Relaxed structures from a DFT study of SiH4 adsorbed on Rh(111) precovered with 2.5 Me-amd per nm²

They can include metastable forms and reference structures, such as a clean host or a free molecule. Learned potentials proposed many of the starting structures, and made any amorphous part.

A slab (C16H40N8Rh100Si), relaxed in rev-vdW-DF2 with the first 50 atoms held:
165
Lattice="13.4753 0 0 -6.7377 11.67 0 0 0 27.5" pbc="T T F"
Rh 0 1.556 6
Rh 2.695 1.556 6
Rh 5.39 1.556 6
Rh 8.085 1.556 6
Rh 10.78 1.556 6
Rh -1.347 3.89 6
Rh 1.348 3.89 6
Rh 4.043 3.89 6
Rh 6.738 3.89 6
Rh 9.433 3.89 6
Rh -2.695 6.224 6
Rh 0 6.224 6
Rh 2.695 6.224 6
Rh 5.39 6.224 6
Rh 8.085 6.224 6
Rh -4.043 8.558 6
Rh -1.347 8.558 6
Rh 1.348 8.558 6
Rh 4.043 8.558 6
Rh 6.738 8.558 6
Rh -5.39 10.892 6
Rh -2.695 10.892 6
Rh 0 10.892 6
Rh 2.695 10.892 6
Rh 5.39 10.892 6
Rh 1.348 0.778 8.2
Rh 4.043 0.778 8.2
Rh 6.738 0.778 8.2
Rh 9.433 0.778 8.2
Rh 12.128 0.778 8.2
Rh 0 3.112 8.2
Rh 2.695 3.112 8.2
Rh 5.39 3.112 8.2
Rh 8.085 3.112 8.2
Rh 10.78 3.112 8.2
Rh -1.347 5.446 8.2
Rh 1.348 5.446 8.2
Rh 4.043 5.446 8.2
Rh 6.738 5.446 8.2
Rh 9.433 5.446 8.2
Rh -2.695 7.78 8.2
Rh 0 7.78 8.2
Rh 2.695 7.78 8.2
Rh 5.39 7.78 8.2
Rh 8.085 7.78 8.2
Rh -4.043 10.114 8.2
Rh -1.347 10.114 8.2
Rh 1.348 10.114 8.2
Rh 4.043 10.114 8.2
Rh 6.738 10.114 8.2
Rh 1.349 2.336 10.343
Rh 8.087 4.667 10.345
Rh -0.002 9.335 10.345
Rh 5.392 9.336 10.346
Rh 2.697 0.002 10.376
Rh -1.352 2.343 10.378
Rh 4.046 2.349 10.375
Rh 6.748 2.323 10.372
Rh 9.42 2.325 10.374
Rh -2.678 4.655 10.375
Rh 0.003 4.668 10.372
Rh 2.709 4.66 10.368
Rh 5.392 4.665 10.374
Rh -4.037 7.007 10.353
Rh -1.331 6.992 10.377
Rh 1.345 6.991 10.377
Rh 4.054 6.996 10.375
Rh 6.725 6.995 10.38
Rh -2.695 9.349 10.376
Rh 2.693 9.347 10.375
Rh -5.392 9.352 10.381
Rh -6.726 11.666 10.373
Rh -1.359 11.667 10.373
Rh 1.346 11.667 10.377
Rh 4.033 11.665 10.379
Rh 0.011 1.56 12.506
Rh 2.694 1.577 12.509
Rh 5.39 1.554 12.502
Rh 10.805 1.564 12.507
Rh 1.36 3.879 12.502
Rh 6.761 3.886 12.499
Rh 9.428 3.9 12.513
Rh -2.725 6.233 12.522
Rh 2.683 6.238 12.506
Rh 8.095 6.217 12.517
Rh -4.051 8.522 12.517
Rh -1.351 8.549 12.512
Rh 1.337 8.561 12.507
Rh 4.042 8.562 12.509
Rh 6.735 8.556 12.517
Rh -0.017 10.876 12.504
Rh 5.398 10.889 12.509
Rh 8.097 1.549 12.644
Rh -1.343 3.897 12.646
Rh 4.045 3.897 12.64
Rh -0.009 6.221 12.643
Rh -2.701 10.881 12.637
Rh 5.385 6.22 12.651
Rh -5.377 10.889 12.654
Rh 2.698 10.899 12.653
N 8.157 1.397 14.687
N -1.244 4.043 14.682
N 4.1 4.048 14.681
N -0.019 6.028 14.678
N 5.309 6.043 14.689
N -5.176 10.93 14.695
N -2.845 10.855 14.676
N 2.6 11.055 14.696
H 2.734 2.464 14.793
H 10.849 2.481 14.81
H 6.819 2.999 14.79
H 0.792 7.948 14.824
H 6.117 7.963 14.816
H 3.412 9.13 14.813
H -0.765 11.053 14.807
H 6.254 11.33 14.817
C 8.801 0.425 15.343
C -0.537 4.978 15.325
C 4.773 5.002 15.335
C -4.008 10.788 15.332
C 0.702 7.039 15.442
C -1.607 10.716 15.436
C 7.516 2.461 15.454
C 3.44 3.001 15.451
C 11.58 2.994 15.459
C 5.977 7.082 15.464
C 3.21 9.985 15.48
C 7.071 11 15.481
H 1.731 6.714 15.695
H -1.407 9.665 15.721
H -1.179 2.228 15.813
H 4.154 2.25 15.843
H 8.244 3.204 15.835
H 6.984 6.767 15.803
H 6.781 10.019 15.901
H 4.176 10.287 15.927
H 0.411 0.066 16.303
H 6.927 2.064 16.302
H 2.851 3.416 16.29
H 11.027 3.402 16.325
H 5.381 7.4 16.338
H 2.541 9.628 16.285
H -1.609 11.341 16.348
H 0.171 7.32 16.37
C -0.309 4.85 16.817
C 4.941 4.9 16.838
C -3.977 10.515 16.822
C 8.928 0.503 16.851
H -3.291 9.682 17.031
H -0.385 3.807 17.141
H 0.689 5.216 17.089
H 9.86 0.038 17.191
H 8.923 1.543 17.196
H 4.899 3.857 17.171
H 5.905 5.317 17.151
H -4.963 10.246 17.211
H 1.356 11.649 17.349
H -1.047 5.438 17.389
H 4.149 5.454 17.37
H -3.611 11.388 17.384
H 1.277 1.852 17.96
H 3.568 1.867 18.783
Si 2.174 2.32 19.055
H 2.143 3.808 19.125
H 1.714 1.75 20.353

A slab (C16H40N8Rh100Si), relaxed in rev-vdW-DF2 with the first 50 atoms held:
165
Lattice="13.4753 0 0 -6.7377 11.67 0 0 0 27.5" pbc="T T F"
Rh 0 1.556 6
Rh 2.695 1.556 6
Rh 5.39 1.556 6
Rh 8.085 1.556 6
Rh 10.78 1.556 6
Rh -1.347 3.89 6
Rh 1.348 3.89 6
Rh 4.043 3.89 6
Rh 6.738 3.89 6
Rh 9.433 3.89 6
Rh -2.695 6.224 6
Rh 0 6.224 6
Rh 2.695 6.224 6
Rh 5.39 6.224 6
Rh 8.085 6.224 6
Rh -4.043 8.558 6
Rh -1.347 8.558 6
Rh 1.348 8.558 6
Rh 4.043 8.558 6
Rh 6.738 8.558 6
Rh -5.39 10.892 6
Rh -2.695 10.892 6
Rh 0 10.892 6
Rh 2.695 10.892 6
Rh 5.39 10.892 6
Rh 1.348 0.778 8.2
Rh 4.043 0.778 8.2
Rh 6.738 0.778 8.2
Rh 9.433 0.778 8.2
Rh 12.128 0.778 8.2
Rh 0 3.112 8.2
Rh 2.695 3.112 8.2
Rh 5.39 3.112 8.2
Rh 8.085 3.112 8.2
Rh 10.78 3.112 8.2
Rh -1.347 5.446 8.2
Rh 1.348 5.446 8.2
Rh 4.043 5.446 8.2
Rh 6.738 5.446 8.2
Rh 9.433 5.446 8.2
Rh -2.695 7.78 8.2
Rh 0 7.78 8.2
Rh 2.695 7.78 8.2
Rh 5.39 7.78 8.2
Rh 8.085 7.78 8.2
Rh -4.043 10.114 8.2
Rh -1.347 10.114 8.2
Rh 1.348 10.114 8.2
Rh 4.043 10.114 8.2
Rh 6.738 10.114 8.2
Rh 1.35 2.335 10.342
Rh 8.087 4.667 10.344
Rh -0.001 9.335 10.345
Rh 5.391 9.336 10.346
Rh 2.698 0.003 10.371
Rh -1.351 2.343 10.379
Rh 4.047 2.349 10.376
Rh 6.748 2.322 10.373
Rh 9.421 2.325 10.374
Rh -2.678 4.655 10.375
Rh 0.004 4.667 10.371
Rh 2.709 4.66 10.369
Rh 5.393 4.665 10.375
Rh -4.036 7.007 10.355
Rh -1.33 6.992 10.377
Rh 1.345 6.99 10.377
Rh 4.054 6.995 10.375
Rh 6.725 6.994 10.379
Rh -2.696 9.349 10.376
Rh 2.693 9.347 10.375
Rh -5.391 9.351 10.38
Rh -6.723 11.665 10.376
Rh -1.361 11.666 10.376
Rh 1.347 11.667 10.376
Rh 4.033 11.665 10.379
Rh 0.011 1.56 12.51
Rh 2.694 1.575 12.506
Rh 5.391 1.555 12.505
Rh 10.805 1.564 12.507
Rh 1.361 3.878 12.502
Rh 6.76 3.886 12.499
Rh 9.429 3.9 12.512
Rh -2.724 6.232 12.521
Rh 2.684 6.238 12.506
Rh 8.095 6.217 12.517
Rh -4.05 8.522 12.518
Rh -1.352 8.548 12.511
Rh 1.338 8.56 12.506
Rh 4.042 8.562 12.508
Rh 6.736 8.555 12.514
Rh -0.017 10.876 12.505
Rh 5.398 10.889 12.509
Rh 8.098 1.55 12.644
Rh -1.343 3.896 12.645
Rh 4.045 3.898 12.645
Rh -0.008 6.221 12.643
Rh -2.698 10.883 12.635
Rh 5.385 6.221 12.652
Rh -5.378 10.889 12.652
Rh 2.697 10.899 12.652
N 8.174 1.414 14.688
N -1.238 4.043 14.681
N 4.104 4.054 14.688
N -0.005 6.021 14.677
N 5.307 6.052 14.689
N -5.175 10.927 14.691
N -2.843 10.872 14.676
N 2.587 11.054 14.695
H 2.749 2.463 14.802
H 10.827 2.508 14.825
H 6.888 3.059 14.779
H 0.783 7.95 14.831
H 6.113 7.976 14.818
H 3.397 9.129 14.82
H -0.783 10.504 14.767
H 6.224 10.745 14.809
C 8.804 0.433 15.343
C -0.51 4.964 15.321
C 4.779 5.009 15.338
C -4.002 10.96 15.334
C 7.565 2.502 15.448
C 0.716 7.032 15.441
C -1.602 10.811 15.441
C 3.463 2.992 15.458
C 11.585 2.996 15.459
C 5.98 7.09 15.463
C 3.188 9.983 15.485
C 7.074 10.953 15.479
H 1.755 6.719 15.67
H -1.18 2.209 15.782
H 4.193 2.241 15.819
H 8.314 3.224 15.828
H 6.989 6.777 15.792
H 5.415 0.126 15.862
H 0.152 0.276 15.935
H 4.147 10.285 15.946
H 6.957 2.131 16.294
H 2.891 3.384 16.319
H 11.068 3.403 16.348
H 5.389 7.404 16.343
H 2.51 9.627 16.283
H -1.651 10.068 16.259
H 7.072 10.185 16.275
H 0.198 7.295 16.38
C 8.953 0.497 16.849
C -0.241 4.801 16.803
C 4.962 4.911 16.839
C -3.989 11.095 16.843
H 9.958 0.171 17.149
H -0.263 3.745 17.092
H 0.746 5.202 17.063
H 5.951 5.284 17.132
H 1.888 0.003 17.197
H 8.798 1.51 17.233
H 4.876 3.876 17.186
H -3.078 11.601 17.182
H -4.026 10.106 17.33
H 1.495 11.496 17.348
H -0.99 5.334 17.413
H 4.209 5.512 17.377
H 5.413 1.671 18.304
H -0.722 11.054 18.863
Si 5.811 0.755 19.41
H 7.078 1.242 20.023
H 4.734 0.725 20.439

A slab (C16H40N8Rh100Si), relaxed in rev-vdW-DF2 with the first 50 atoms held:
165
Lattice="13.4753 0 0 -6.7377 11.67 0 0 0 27.5" pbc="T T F"
Rh 0 1.556 6
Rh 2.695 1.556 6
Rh 5.39 1.556 6
Rh 8.085 1.556 6
Rh 10.78 1.556 6
Rh -1.347 3.89 6
Rh 1.348 3.89 6
Rh 4.043 3.89 6
Rh 6.738 3.89 6
Rh 9.433 3.89 6
Rh -2.695 6.224 6
Rh 0 6.224 6
Rh 2.695 6.224 6
Rh 5.39 6.224 6
Rh 8.085 6.224 6
Rh -4.043 8.558 6
Rh -1.347 8.558 6
Rh 1.348 8.558 6
Rh 4.043 8.558 6
Rh 6.738 8.558 6
Rh -5.39 10.892 6
Rh -2.695 10.892 6
Rh 0 10.892 6
Rh 2.695 10.892 6
Rh 5.39 10.892 6
Rh 1.348 0.778 8.2
Rh 4.043 0.778 8.2
Rh 6.738 0.778 8.2
Rh 9.433 0.778 8.2
Rh 12.128 0.778 8.2
Rh 0 3.112 8.2
Rh 2.695 3.112 8.2
Rh 5.39 3.112 8.2
Rh 8.085 3.112 8.2
Rh 10.78 3.112 8.2
Rh -1.347 5.446 8.2
Rh 1.348 5.446 8.2
Rh 4.043 5.446 8.2
Rh 6.738 5.446 8.2
Rh 9.433 5.446 8.2
Rh -2.695 7.78 8.2
Rh 0 7.78 8.2
Rh 2.695 7.78 8.2
Rh 5.39 7.78 8.2
Rh 8.085 7.78 8.2
Rh -4.043 10.114 8.2
Rh -1.347 10.114 8.2
Rh 1.348 10.114 8.2
Rh 4.043 10.114 8.2
Rh 6.738 10.114 8.2
Rh 1.348 2.336 10.342
Rh 8.086 4.667 10.345
Rh -0.002 9.336 10.345
Rh 5.391 9.336 10.346
Rh 2.697 0.004 10.371
Rh -1.352 2.344 10.379
Rh 6.747 2.323 10.372
Rh 9.42 2.326 10.374
Rh 4.046 2.35 10.375
Rh -2.679 4.656 10.374
Rh 0.003 4.668 10.371
Rh 2.708 4.661 10.369
Rh 5.392 4.666 10.375
Rh -4.038 7.008 10.355
Rh -1.332 6.993 10.376
Rh 1.344 6.991 10.377
Rh 4.053 6.996 10.375
Rh 6.724 6.995 10.379
Rh -2.696 9.35 10.377
Rh 2.692 9.348 10.375
Rh -5.392 9.352 10.381
Rh -6.725 11.666 10.376
Rh -1.362 11.667 10.375
Rh 1.346 11.668 10.376
Rh 4.032 11.665 10.379
Rh 0.009 1.562 12.509
Rh 2.693 1.577 12.505
Rh 5.389 1.556 12.504
Rh 10.804 1.565 12.507
Rh 1.358 3.88 12.502
Rh 6.759 3.887 12.5
Rh 9.426 3.901 12.512
Rh -2.726 6.234 12.521
Rh 2.681 6.24 12.507
Rh 8.094 6.218 12.517
Rh -4.051 8.523 12.519
Rh -1.354 8.55 12.511
Rh 1.336 8.561 12.506
Rh 4.04 8.563 12.509
Rh 6.735 8.556 12.515
Rh -0.018 10.877 12.505
Rh 5.397 10.89 12.509
Rh 8.095 1.551 12.643
Rh -1.345 3.898 12.646
Rh 4.043 3.9 12.646
Rh -0.011 6.222 12.64
Rh -2.7 10.884 12.636
Rh 5.383 6.222 12.652
Rh -5.379 10.891 12.651
Rh 2.695 10.901 12.656
N 8.155 1.408 14.684
N -1.264 4.058 14.682
N 4.087 4.063 14.689
N -0.034 6.039 14.675
N 5.291 6.062 14.689
N -5.177 10.946 14.689
N -2.845 10.883 14.678
N 2.589 11.06 14.7
H 2.742 2.463 14.789
H 10.822 2.502 14.805
H 6.804 2.999 14.799
H 0.766 7.966 14.811
H 6.109 7.982 14.811
H 3.371 9.124 14.824
H -0.777 10.557 14.755
H 6.218 10.804 14.807
C 8.803 0.44 15.342
C -0.567 5 15.326
C 4.747 5.028 15.34
C -4.006 10.968 15.335
C 7.534 2.485 15.448
C 0.661 7.065 15.441
C -1.607 10.794 15.444
C 3.424 3.016 15.459
C 11.537 3.026 15.461
C 5.953 7.106 15.464
C 3.191 9.988 15.487
C 7.072 10.999 15.476
H 1.685 6.75 15.729
H -1.234 2.265 15.85
H 8.269 3.245 15.778
H 6.951 6.789 15.822
H 5.387 0.079 15.944
H 0.17 0.327 15.927
H 4.143 2.281 15.871
H 4.166 10.277 15.922
H -1.647 9.986 16.198
H 6.985 2.107 16.331
H 2.812 3.426 16.284
H 10.963 3.453 16.305
H 0.102 7.358 16.346
H 5.344 7.437 16.325
H 2.525 9.648 16.301
H 7.055 10.237 16.277
C 8.957 0.548 16.846
C -0.373 4.892 16.825
C 4.893 4.954 16.846
C -4.008 11.085 16.845
H 0.611 5.28 17.118
H 9.853 0.022 17.192
H 1.938 0.097 17.182
H 9.039 1.597 17.155
H -0.439 3.852 17.16
H 4.783 3.927 17.211
H 5.879 5.32 17.157
H -3.053 11.463 17.224
H -4.194 10.104 17.316
H 8.089 0.113 17.37
H -1.136 5.472 17.37
H 4.135 5.576 17.352
H 0.687 9.229 18.052
H -1.576 8.488 18.564
H -0.935 10.806 18.946
Si -0.467 9.391 18.982
H -0.039 9.049 20.367

A slab (C16H40N8Rh100Si), relaxed in rev-vdW-DF2 with the first 50 atoms held:
165
Lattice="13.4753 0 0 -6.7377 11.67 0 0 0 27.5" pbc="T T F"
Rh 0 1.556 6
Rh 2.695 1.556 6
Rh 5.39 1.556 6
Rh 8.085 1.556 6
Rh 10.78 1.556 6
Rh -1.347 3.89 6
Rh 1.348 3.89 6
Rh 4.043 3.89 6
Rh 6.738 3.89 6
Rh 9.433 3.89 6
Rh -2.695 6.224 6
Rh 0 6.224 6
Rh 2.695 6.224 6
Rh 5.39 6.224 6
Rh 8.085 6.224 6
Rh -4.043 8.558 6
Rh -1.347 8.558 6
Rh 1.348 8.558 6
Rh 4.043 8.558 6
Rh 6.738 8.558 6
Rh -5.39 10.892 6
Rh -2.695 10.892 6
Rh 0 10.892 6
Rh 2.695 10.892 6
Rh 5.39 10.892 6
Rh 1.348 0.778 8.2
Rh 4.043 0.778 8.2
Rh 6.738 0.778 8.2
Rh 9.433 0.778 8.2
Rh 12.128 0.778 8.2
Rh 0 3.112 8.2
Rh 2.695 3.112 8.2
Rh 5.39 3.112 8.2
Rh 8.085 3.112 8.2
Rh 10.78 3.112 8.2
Rh -1.347 5.446 8.2
Rh 1.348 5.446 8.2
Rh 4.043 5.446 8.2
Rh 6.738 5.446 8.2
Rh 9.433 5.446 8.2
Rh -2.695 7.78 8.2
Rh 0 7.78 8.2
Rh 2.695 7.78 8.2
Rh 5.39 7.78 8.2
Rh 8.085 7.78 8.2
Rh -4.043 10.114 8.2
Rh -1.347 10.114 8.2
Rh 1.348 10.114 8.2
Rh 4.043 10.114 8.2
Rh 6.738 10.114 8.2
Rh 1.349 2.336 10.342
Rh 8.087 4.667 10.344
Rh -0.002 9.335 10.345
Rh 5.391 9.336 10.346
Rh 2.698 0.003 10.372
Rh -1.351 2.343 10.379
Rh 4.047 2.35 10.376
Rh 6.748 2.323 10.373
Rh 9.421 2.326 10.373
Rh -2.678 4.656 10.374
Rh 0.003 4.668 10.371
Rh 2.709 4.661 10.369
Rh 5.392 4.666 10.375
Rh -4.037 7.007 10.355
Rh -1.331 6.993 10.376
Rh 1.344 6.991 10.377
Rh 4.054 6.996 10.375
Rh 6.724 6.995 10.379
Rh -2.696 9.35 10.377
Rh 2.693 9.348 10.375
Rh -5.391 9.352 10.381
Rh -6.724 11.665 10.376
Rh -1.361 11.666 10.376
Rh 1.347 11.668 10.376
Rh 4.033 11.665 10.379
Rh 0.011 1.561 12.509
Rh 2.694 1.576 12.506
Rh 5.39 1.556 12.505
Rh 10.805 1.564 12.507
Rh 1.36 3.879 12.502
Rh 6.76 3.887 12.499
Rh 9.428 3.901 12.512
Rh -2.724 6.233 12.521
Rh 2.683 6.239 12.506
Rh 8.095 6.217 12.517
Rh -4.05 8.523 12.518
Rh -1.353 8.549 12.511
Rh 1.337 8.561 12.506
Rh 4.041 8.562 12.509
Rh 6.736 8.556 12.515
Rh -0.017 10.877 12.505
Rh 5.398 10.889 12.51
Rh 8.097 1.551 12.641
Rh -1.344 3.897 12.645
Rh 4.044 3.899 12.645
Rh -0.009 6.222 12.643
Rh -2.699 10.883 12.639
Rh 5.384 6.221 12.652
Rh -5.378 10.89 12.652
Rh 2.697 10.9 12.654
N 8.168 1.415 14.684
N -1.251 4.049 14.681
N 4.093 4.058 14.688
N -0.019 6.028 14.678
N 5.302 6.054 14.69
N -5.174 10.937 14.69
N -2.842 10.876 14.681
N 2.585 11.057 14.697
H 2.738 2.467 14.793
H 10.82 2.507 14.816
H 6.881 3.061 14.773
H 0.777 7.954 14.824
H 6.123 7.972 14.819
H 3.383 9.127 14.82
H -0.775 10.545 14.755
H 6.219 10.805 14.809
C 8.793 0.433 15.342
C -0.535 4.977 15.324
C 4.763 5.016 15.338
C -4.003 10.96 15.337
C 7.549 2.495 15.445
C 0.694 7.044 15.443
C -1.6 10.802 15.444
C 3.44 3.003 15.456
C 11.562 3.009 15.46
C 5.977 7.089 15.465
C 3.177 9.982 15.487
C 7.076 10.99 15.478
H 1.726 6.729 15.696
H -1.206 2.231 15.809
H 4.162 2.256 15.838
H 8.293 3.213 15.843
H 6.981 6.767 15.803
H 5.399 0.1 15.914
H 0.181 0.315 15.939
H 4.138 10.277 15.95
H -1.632 10.016 16.221
H 6.931 2.115 16.278
H 2.851 3.403 16.302
H 11.022 3.424 16.331
H 5.384 7.411 16.34
H 2.495 9.627 16.282
H 7.056 10.221 16.273
H 0.159 7.321 16.369
C -0.295 4.833 16.812
C 4.932 4.928 16.842
C -4.013 11.081 16.847
C 8.913 0.5 16.851
H -0.329 3.781 17.117
H 0.688 5.234 17.087
H 5.933 5.267 17.138
H 1.971 0.142 17.171
H 9.87 0.08 17.185
H 8.853 1.532 17.213
H 4.801 3.902 17.199
H -3.043 11.4 17.237
H -4.269 10.116 17.316
H 1.374 11.589 17.34
H -1.054 5.379 17.399
H 4.199 5.566 17.366
H 5.256 1.494 18.248
H 7.098 2.85 19.074
Si 6.064 1.846 19.451
H 6.726 0.618 19.975
H 5.17 2.418 20.496
